| Formula | Functional | Remark | Result |
|---|---|---|---|
| V2AlC(0001) contact on c-BN(110) | r²SCAN+rVV10 with HSE06 band edges | this method failed a lab check: a barrier's change between two metals on one substrate | n-type barrier height 3.17 eV; p-type barrier height 2.62 eV |
| interface between a-Hf0.6Mg0.4O1.6 and 4H-SiC | r²SCAN with hybrid band edges | a learned potential made the glass; this method failed a lab check: barrier for electrons | conduction band offset ΔE_c (positive if lower in 4H-SiC) 0.804 eV |
| P63/mmc Hf(0001) on Ia-3 Dy2O3(110) | r²SCAN+rVV10 with HSE06 band edges | this method failed a lab check: a barrier's change between two metals on one substrate; 4f levels left out | n-type barrier height 1.11 eV; p-type barrier height 4.38 eV |
| Ni(100) contact on BaSrTi2O6(110) [perovskite (100)] | r²SCAN+rVV10 with HSE06 band edges | this method failed a lab check: a barrier's change between two metals on one substrate | n-type barrier height 0.270 eV; p-type barrier height 3.04 eV |
| Co2Si(101) contact on SrCuAs(11-20) | r²SCAN+rVV10 with HSE06 band edges | this method failed a lab check: a barrier's change between two metals on one substrate | n-type barrier height 0.339 eV; p-type barrier height 0.186 eV |
| Pt(111) on TeO2(101) (paratellurite structure) | r²SCAN+rVV10 with HSE06 band edges | - | n-type barrier height 2.14 eV |
| Cmcm TaB(111) on P-3m1 Pr2O2S(0001), fit 2 | r²SCAN+rVV10 with HSE06 band edges | this method failed a lab check: a barrier's change between two metals on one substrate; 4f levels left out | n-type barrier height 0.938 eV; p-type barrier height 2.94 eV |
| V2AlC(0001) contact on Mg2GeO4(111) | r²SCAN+rVV10 with HSE06 band edges | this method failed a lab check: a barrier's change between two metals on one substrate | n-type barrier height 1.54 eV; p-type barrier height 3.71 eV |
| RuAl(110) contact on MoO3(100) | r²SCAN+rVV10 with HSE06 band edges | this method failed a lab check: a barrier's change between two metals on one substrate | n-type barrier height 0.204 eV; p-type barrier height 3.00 eV |
| Fm-3m Cu(111) on C2/c ZnSiO3(100) | r²SCAN+rVV10 with HSE06 band edges | this method failed a lab check: a barrier's change between two metals on one substrate | n-type barrier height 2.23 eV; p-type barrier height 3.32 eV |
| Bi on GaP(110) | r²SCAN with HSE06 band edges | this method failed a lab check: a barrier's change between two contacts on one III–V crystal; this method failed a lab check: a barrier's change between two nitrides or other such compounds on Si or Ge | n-type barrier height 1.39 eV; p-type barrier height 0.849 eV |
| TiN(100) contact on NaRhO2(10-14) | r²SCAN+rVV10 with HSE06 band edges | this method failed a lab check: a barrier's change between two metals on one substrate | n-type barrier height 0.528 eV; p-type barrier height 2.72 eV |
| ZrN(100) contact on cubic C(100), lattice match 4 | r²SCAN+rVV10 with HSE06 band edges | this method failed a lab check: a barrier's change between two metals on one substrate | n-type barrier height 4.16 eV; p-type barrier height 1.14 eV |
| Ag(111)/wolframite-structured ZnWO4(010) | r²SCAN+rVV10 with HSE06 band edges | - | n-type barrier height 0.714 eV |
| Ag(100) contact on BaZnOS(010) | r²SCAN+rVV10 with HSE06 band edges | this method failed a lab check: a barrier's change between two metals on one substrate | n-type barrier height 0.716 eV; p-type barrier height 2.66 eV |
| Ru(10-10) contact on Ba4As2O(001), lattice match 3 | r²SCAN+rVV10 with HSE06 band edges | this method failed a lab check: a barrier's change between two metals on one substrate | n-type barrier height -0.0702 eV; p-type barrier height 1.20 eV |